When B2 PdLi is calculated with DFT-PBEsol, the ratio of the resistivity along the least conductive direction to that along the most conductive is 1.00, the electron-phonon resistivity at room temperature along the direction of highest conductivity is 3.40 μΩ cm, the ρ(300 K) for 8 nm × 8 nm wire is 12.5 μΩ cm, the Drude scattering time τ at room temperature is 28.1 fs, the Drude plasma frequency ωp from PBEsol is 7.15 eV and the phonon-limited electrical resistivity at 77 K from the Ziman formula is 0.60 μΩ cm.
We ran DFT-PBEsol on Al2CuCo (Cmme) and found that its ratio of the resistivity along the least conductive direction to that along the most conductive is 1.75, its electron-phonon resistivity at room temperature along the direction of highest conductivity is 14.09 μΩ cm and its ρ(300 K) for 8 nm × 8 nm wire is 59.8 μΩ cm.
When Ru2ThSi2 (I4/mmm) is calculated with DFT-PBEsol, the ratio of the resistivity along the least conductive direction to that along the most conductive is 2.74, the electron-phonon resistivity at room temperature along the direction of highest conductivity is 10.82 μΩ cm, the ρ(300 K) for 8 nm × 8 nm wire is 19.5 μΩ cm, the Drude scattering time τ at room temperature is 13.3 fs, the Drude plasma frequency ωp from PBEsol is 4.43 eV and the phonon-limited electrical resistivity at 77 K from the Ziman formula is 2.92 μΩ cm.
We ran DFT-PBEsol on MgNi6ZnN2 (Fm-3m) and found that its ratio of the resistivity along the least conductive direction to that along the most conductive is 1.00, its electron-phonon resistivity at room temperature along the direction of highest conductivity is 80.95 μΩ cm, its ρ(300 K) for 8 nm × 8 nm wire is 102.8 μΩ cm, its Drude scattering time τ at room temperature is 5.2 fs, its Drude plasma frequency ωp from PBEsol is 3.40 eV and its phonon-limited electrical resistivity at 77 K from the Ziman formula is 16.91 μΩ cm.
We ran DFT-PBEsol on SnCuTi (P63mc) and found that its ratio of the resistivity along the least conductive direction to that along the most conductive is 4.88, its electron-phonon resistivity at room temperature along the direction of highest conductivity is 21.33 μΩ cm, its ρ(300 K) for 8 nm × 8 nm wire is 28.2 μΩ cm, its Drude scattering time τ at room temperature is 16.0 fs, its Drude plasma frequency ωp from PBEsol is 2.60 eV and its phonon-limited electrical resistivity at 77 K from the Ziman formula is 6.84 μΩ cm.
We ran DFT-PBEsol on rock salt lanthanum monotelluride and found that its ratio of the resistivity along the least conductive direction to that along the most conductive is 1.00, its electron-phonon resistivity at room temperature along the direction of highest conductivity is 23.48 μΩ cm, its ρ(300 K) for 8 nm × 8 nm wire is 35.7 μΩ cm, its Drude scattering time τ at room temperature is 8.5 fs, its Drude plasma frequency ωp from PBEsol is 4.96 eV and its phonon-limited electrical resistivity at 77 K from the Ziman formula is 5.02 μΩ cm.
When CaCd2 (Imma) is calculated with DFT-PBEsol, the ratio of the resistivity along the least conductive direction to that along the most conductive is 1.59, the electron-phonon resistivity at room temperature along the direction of highest conductivity is 15.93 μΩ cm, the ρ(300 K) for 8 nm × 8 nm wire is 24.7 μΩ cm, the Drude scattering time τ at room temperature is 9.3 fs, the Drude plasma frequency ωp from PBEsol is 5.02 eV and the phonon-limited electrical resistivity at 77 K from the Ziman formula is 4.46 μΩ cm.
When Hg2Pd3O2 (R-3m) is calculated with DFT-PBEsol, the ratio of the resistivity along the least conductive direction to that along the most conductive is 6.00 and the electron-phonon resistivity at room temperature along the direction of highest conductivity is 14.37 μΩ cm.
We ran DFT-PBEsol on BiHfH (P4/nmm) and found that its ratio of the resistivity along the least conductive direction to that along the most conductive is 1.38, its electron-phonon resistivity at room temperature along the direction of highest conductivity is 54.98 μΩ cm and its ρ(300 K) for 8 nm × 8 nm wire is 102.6 μΩ cm.
When Cu2LaGe2 (I4/mmm) is calculated with DFT-PBEsol, the ratio of the resistivity along the least conductive direction to that along the most conductive is 1.28, the electron-phonon resistivity at room temperature along the direction of highest conductivity is 11.89 μΩ cm, the ρ(300 K) for 8 nm × 8 nm wire is 24.8 μΩ cm, the Drude scattering time τ at room temperature is 13.5 fs, the Drude plasma frequency ωp from PBEsol is 5.09 eV and the phonon-limited electrical resistivity at 77 K from the Ziman formula is 2.55 μΩ cm.
We ran DFT-PBEsol on NiLiH3 (Pm-3m) and found that its ratio of the resistivity along the least conductive direction to that along the most conductive is 1.00, its electron-phonon resistivity at room temperature along the direction of highest conductivity is 4.71 μΩ cm, its ρ(300 K) for 8 nm × 8 nm wire is 9.6 μΩ cm and its phonon-limited resistivity–density product at room temperature is 16.1 μΩ cm g/cm³.
When Sr2As (I4/mmm) is calculated with DFT-PBEsol, the ratio of the resistivity along the least conductive direction to that along the most conductive is 5.67, the electron-phonon resistivity at room temperature along the direction of highest conductivity is 58.54 μΩ cm, the ρ(300 K) for 8 nm × 8 nm wire is 106.2 μΩ cm, the Drude scattering time τ at room temperature is 25.5 fs, the Drude plasma frequency ωp from PBEsol is 1.54 eV and the phonon-limited electrical resistivity at 77 K from the Ziman formula is 16.76 μΩ cm.
We ran DFT-PBEsol on strontium diazenide (I4/mmm) and found that its ratio of the resistivity along the least conductive direction to that along the most conductive is 2.01, its electron-phonon resistivity at room temperature along the direction of highest conductivity is 8.62 μΩ cm, its ρ(300 K) for 8 nm × 8 nm wire is 13.5 μΩ cm, its Drude scattering time τ at room temperature is 13.7 fs, its Drude plasma frequency ωp from PBEsol is 5.25 eV and its phonon-limited electrical resistivity at 77 K from the Ziman formula is 1.44 μΩ cm.
When IrNiBa2I (P-6m2) is calculated with DFT-PBEsol, the ratio of the resistivity along the least conductive direction to that along the most conductive is 5.50, the electron-phonon resistivity at room temperature along the direction of highest conductivity is 74.00 μΩ cm and the ρ(300 K) for 8 nm × 8 nm wire is 131.4 μΩ cm.